DFT results

compound & space group & system & theory & remark & result \\
\hline
hexagonal MoPt3Ni3 & P63/m & - & SevenNet-l3i5 (machine-learned potential) & - & lowest zone-centre optic mode frequency (negative when imaginary) 57.60 1/cm \\
Au4Ag & C2/m & (110) surface, 10.3 Å film & DFT (r2SCAN) & - & work function 4.83 eV \\
Fe3Co7Pd2 & Pmmm & - & hybrid DFT (HSE06) & doubtful: the cells may be in different spin or electronic states, so their differences needn't come from the stated change & density of states N(E) averaged over approximately EF ± 0.4 eV 0.385 states/eV per atom; near-EF spin polarization -42.60 % \\
orthorhombic CsCuSe4 & P212121 & neutral Cs-site vacancy (V_Cs), 48-atom cell, chemical potentials of the pure elements & hybrid DFT (HSE06) & doubtful: it includes the strain energy of another functional's geometry & formation energy E_f 3.53 eV \\
Ti4AlN3 MAX phase & - & Ta on the Al site (Ta_Al), with 25% tantalum & DFT (r2SCAN) & doubtful: the moment doesn't fit the electron count, so bands are partly filled on this k-mesh & net μ_spin per cell 0.926 μ_B; maximum site-projected spin moment 0.194 μ_B \\
LaCu2P2 & I4/mmm & (100) surface, 11.6 Å film & EV93 & - & work function 3.47 eV \\
RhNi4 & I4/mmm & (110) surface, 7.2 Å film & hybrid DFT (HSE06) & doubtful: the run may have ended in a false, metastable or unconverged electronic or spin state & work function 4.48 eV \\
orthorhombic Y3RuO7 & C2221 & Ir on the Ru site (Ir_Ru), site fraction 1/4 & DFT-PBEsol & not the ground state; doubtful & maximum site-projected spin moment 1.624 μ_B \\
monoclinic Zr2TiN2 & C2/m & - & DFT-PBEsol & - & density of states N(E) averaged over approximately EF ± 0.2 eV 0.441 states/eV per atom \\
CdNiF4 & - & (010) film, about 10 Å thick ({110} on the underlying tetragonal axes) & DFT-PBEsol & - & CBM depth below vacuum 5.65 eV \\
rhombohedral CaZnSbH & R3m & - & BLYP+D3(BJ) & - & computed minimum direct band gap 1.166 eV \\
trigonal Ba3Y2MoO9 & P-3m1 & neutral O-site vacancy (V_O) (6-fold site), supercell of 30 atoms & PBEsol+SOC & - & net μ_spin per cell 1.994 μ_B; maximum site-projected spin moment 0.514 μ_B; largest absolute orbital contribution to an atom's magnetic moment 0.050 μ_B \\